r²SCAN run on amorphous InGaZnO4 with a low mass density of 5.24 g cm⁻³, O atom (bonded to 2 Ga and 1 Zn; 2.82 Å from the defect) at interstitial H (charge -1; as H on metal; nearest metals Ga at 1.6 Å, Zn at 1.7 Å, In at 3.3 Å, Ga at 3.4 Å and In at 3.4 Å) (remark: not checked against measurements; a learned potential made the glass; usually not the lowest form at this charge; without the cell's charged background, about 0.2 eV higher per unit of positive charge; with the core hole its sign may differ) finished: O 1s binding energy shift in the initial-state approximation, relative to the O mean in the pristine film = -0.26 eV, initial-state contribution to the O 1s binding energy shift, referenced to the same atom with no defect present = -0.27 eV